Computed values

Q: What does DD-PBE0 on HSE06 geometries give for Y on Hf's site in HfZrO4 in Pc (polar orthorhombic phase, Hf and Zr in alternate (001) planes, charge +1, spin 1, about C1 symmetry, nucleus: Y with 7 O at 2.15 to 2.40 Å, part of the defect, 4.63 Å from the atom with the most spin) (remark: a lower, rearranged state exists; the defect's images may have set the spin's place; the isotropic part lacks core polarization)?
A: The isotropic HFCC of ⁸⁹Y is -1.27 MHz and the axial component b of the ⁸⁹Y hyperfine tensor (where A∥ = a + 2b) is -0.53 MHz.

Q: What does r²SCAN-D4//ωB97X-D3(BJ) give for the gas-phase dissociative ionization e⁻ + MnCp(CO)2(OH2) → MnCp(CO)(OH2)⁺ + CO + 2 e⁻ (remark: not checked against measurements)?
A: The minimum energy thermochemically required for the reaction at 0 K is 8.06 eV.